DFT results

formula, space group, method, result
FePdSe₄, P1̄, DFT (PBEsol), ΔE_f -0.35 eV per atom
SrMnSO6, P312, DFT-LDA, largest single-site spin moment (m_max) 2.579 Bohr magnetons; magnetocrystalline anisotropy per atom (positive favours an easy axis over an easy plane) 0.019 meV/atom; magnetocrystalline anisotropy energy per unit volume (positive values favor an easy axis) 0.255 MJ/m³; orbital part of the moment on the most strongly magnetic element -0.010 Bohr magnetons